MgAl2GeAs4 in Pmn21, (110) surface | r2SCAN+rVV10 | E_surf: 0.80 J m-2